- Mg2PbSe2Te in Cmc21: LAK conduction-band effective mass 0.49 mₑ
- Ca2Au3Ga in R-3m: r²SCAN+rVV10 electronic DOS in a window of about ±0.2 eV centered on the Fermi energy 0.463 states/eV per atom
- MgTaPtAu in P4mm, no. 99: r2SCAN meta-GGA cell volume per atom 16.6 Å³ per atom
- MgPt₅P in P4/mmm, no. 123: DFT (PBEsol) formation enthalpy -0.60 eV atom⁻¹
- AlGaSSe2 in Cm, Cm order with 57% unlike pairs: WC theoretical energy gap 1.54 eV
- ScSi₂ (scandium disilicide) in P6/mmm, no. 191: RPA@r²SCAN energy difference ΔE with respect to the Cmcm phase 187.0 meV per atom
- C₁₄H₁₂O₈S₄ in P1̄, no. 2, +3.6% uniaxial strain along [100], other dimensions held: DFT-LDA (remark: doubtful) m_h* (harmonic average over directions) 2.367 mₑ
- BePb₃S₄ in I4̄2m, no. 121: GLLB-SC m_h* (harmonic average over directions) 0.529 mₑ
- WMo₂S₆, nanosheet, +1.5% biaxial strain in its plane: HSE06 hybrid DFT theoretical E_g^dir 1.801 eV, m_h* (harmonic average over directions) 3.232 mₑ, strain energy 7.522 meV per atom, average in-plane stress (tensile positive) 2.705 N/m
- NdOI in P4/nmm, no. 129: r²SCAN-L electronic DOS in a window of about ±0.2 eV centered on the Fermi energy 1.404 states/eV per atom, near-E_F spin polarization 100 %, largest local spin magnetic moment μ_spin 2.822 μ_B
- MgNa₂SnS₄ in I4̄, no. 82: HSE06 hybrid DFT (remark: doubtful: it relaxed to a cell whose proportions differ from the given one's by over 8%) formation enthalpy -1.10 eV atom⁻¹
- LaCrH₆ in R3̄m, no. 166: DFT (PBEsol) elastic constant C44 35.03 GPa, largest local spin magnetic moment μ_spin 2.060 μ_B, ν_H 0.232, longitudinal wave speed c_L in a polycrystal 4.888 km s⁻¹, transverse acoustic velocity v_T in polycrystalline form 2.889 km s⁻¹, θ_D from elastic constants 458.8 K
- MgSn₃O₄ in I4mm, no. 107: SevenNet-0+D3(BJ) (machine-learned potential) Hill shear modulus 12.81 GPa, Hill Young's modulus E_H 34.10 GPa, elastic constant C11 81.21 GPa, elastic constant C12 69.95 GPa, elastic constant C13 6.76 GPa, elastic constant C33 35.10 GPa
- VReFe₄ in F4̄3m, no. 216: LDA (VWN) net magnetic moment μ 0.72 μB/atom
- Na2HCl in P4/mmm: DFT (PBEsol) θ_D from elastic constants 370.5 K
- Ca₄Co₃Ir₃Pb₂ in R3̄m, no. 166, +2% biaxial strain in the (0001) plane: DFT (PBEsol) cell volume per atom 19.1 Å³ per atom
- Ga₄BN₄As in R3m, no. 160: DFT-LDA electronic DOS in a window of about ±0.2 eV centered on the Fermi energy 0.117 states/eV per atom
- Fe5Ni6Si in C2/m: MACE-MPA-0 (machine-learned potential) compression modulus 177 GPa
- CaV₂O₆ (calcium metavanadate) in P4/mmm, no. 123: HSE06 hybrid DFT cell volume per atom 11.1 Å³ per atom
- Sr₂MgRhO₆ in R3̄, no. 148: DFT (PBEsol) (remark: doubtful: a missing or small moment may come from starting with too little spin, or none) electronic DOS in a window of about ±0.2 eV centered on the Fermi energy 0.730 states/eV per atom
- Os4Au5 in I4/mmm: r²SCAN+rVV10 electronic DOS in a window of about ±0.2 eV centered on the Fermi energy 0.771 states/eV per atom
- Ru₂CoNi₂Al₃ in R3m, no. 160, +2% uniaxial strain along [1-100]: HSEsol theoretical energy gap 0.00 eV
- Rh₂RuAl₄ in R3m, no. 160, +1% biaxial strain in the (0001) plane: r²SCAN+rVV10 strain energy 2.965 meV per atom, average in-plane normal stress (+ tensile, − compressive) 3.186 GPa
- Fe₃ZnCd₂ in P4/mmm, no. 123: HSE06 hybrid DFT electronic DOS in a window of about ±0.2 eV centered on the Fermi energy 0.307 states/eV per atom, near-E_F spin polarization -31.17 %, largest local spin magnetic moment μ_spin 3.235 μ_B
- Fe₄AlSi₃ in P4/mmm, no. 123, -2.4% biaxial strain in the (100) plane: r2SCAN meta-GGA cell volume per atom 10.0 Å³ per atom
- caesium silver bismuth chloride double perovskite, -2.25% biaxial strain in the (001) plane, other dimensions held: DFT (PBEsol) conduction-band effective mass 0.37 mₑ
- Co₆SiSb in P4/mmm, no. 123, -1.5% uniaxial strain along [001]: r2SCAN meta-GGA electronic DOS in a window of about ±0.2 eV centered on the Fermi energy 0.897 states/eV per atom, near-E_F spin polarization -68.68 %, largest local spin magnetic moment μ_spin 1.855 μ_B
- ordered In₀.₅Ga₀.₅Se in P4/mmm, no. 123: optPBE-vdW compression modulus 49 GPa
- Cu₅Si (pentacopper silicide) in P6̄2m, no. 189: r2SCAN meta-GGA electronic DOS in a window of about ±0.2 eV centered on the Fermi energy 0.300 states/eV per atom
- Zn₃STe₂ in C222, no. 21: DFT (PBEsol) theoretical energy gap 0.30 eV
- PdNi₄Cu₄In₃ in P3m1, no. 156, at 6 GPa: HSE06 hybrid DFT electronic DOS in a window of about ±0.4 eV centered on the Fermi energy 0.330 states/eV per atom
- Lu4Sn3PbO14 in R-3m: MACE-MPA-0 (machine-learned potential) elastic constant C44 105.5 GPa, ν_H 0.279, longitudinal wave speed c_L in a polycrystal 6.004 km s⁻¹, transverse acoustic velocity v_T in polycrystalline form 3.325 km s⁻¹, θ_D from elastic constants 471.9 K